DFT results

A sheet of VSnSe4 (+1.5% biaxial strain in its plane) was studied in PW91, where its magnetic moment equals 0.15 μB per atom.